Simulation summary

compound & symmetry & case & method & result \\
\hline
monoclinic hafnia & P21/c, No. 14 & complex formed by Nb on the Hf site and Si on the Hf site (Nb(Hf)–Si(Hf)), charge +1, C1 symmetry, atom: the defect's Si, with 4 O as neighbours & DFT (r2SCAN) & highest single-atom vibrational wavenumber with all other atoms frozen 630 cm-1; second-highest vibrational wavenumber from the single-atom partial Hessian (all other atoms frozen) 601 cm-1; single-atom vibrational frequency in the softest direction with all other atoms frozen 505 cm-1 \\
beta-silicon nitride & P63/m, No. 176 & complex formed by Ge on the Si site and antisite Si on the N sublattice (Ge(Si)–Si(N)), charge +3, Cs symmetry, atom: the defect's Si, with 4 N and 1 Si as neighbours & DFT (r2SCAN) & highest single-atom vibrational wavenumber with all other atoms frozen 713 cm-1; second-highest vibrational wavenumber from the single-atom partial Hessian (all other atoms frozen) 559 cm-1; single-atom vibrational frequency in the softest direction with all other atoms frozen 486 cm-1 \\
silicon-I & - & complex formed by C at a substitutional site and Te at a substitutional site (C(Si)–Te(Si)), charge +1, C3v symmetry, atom: the defect's C, with 3 Si as neighbours & DFT (r2SCAN) & highest single-atom vibrational wavenumber with all other atoms frozen 647 cm-1; second-highest vibrational wavenumber from the single-atom partial Hessian (all other atoms frozen) 641 cm-1; single-atom vibrational frequency in the softest direction with all other atoms frozen 342 cm-1 \\
4H-silicon carbide & P63mc, No. 186 & complex formed by antisite C on the Si sublattice and S on the C site (C(Si)–S(C)), 4H polytype, charge 0, Cs symmetry, atom: the defect's C, with 3 C as neighbours & HSE06 at r2SCAN's lattice & highest single-atom vibrational wavenumber with all other atoms frozen 764 cm-1 \\
α-quartz SiO2 & P3221 & B on Si's site next to S on O's site, charge 0, C1 symmetry, atom: the defect's B, with 3 O as neighbours & DFT (r2SCAN) & highest single-atom vibrational wavenumber with all other atoms frozen 1080 cm-1; second-highest vibrational wavenumber from the single-atom partial Hessian (all other atoms frozen) 1067 cm-1; single-atom vibrational frequency in the softest direction with all other atoms frozen 457 cm-1 \\
corundum (aluminum oxide) & - & P on the Al site (P(Al)), charge +2, C3 symmetry, atom: the defect's P, with 6 O as neighbours & DFT (r2SCAN) & highest single-atom vibrational wavenumber with all other atoms frozen 566 cm-1; second-highest vibrational wavenumber from the single-atom partial Hessian (all other atoms frozen) 565 cm-1; single-atom vibrational frequency in the softest direction with all other atoms frozen 542 cm-1 \\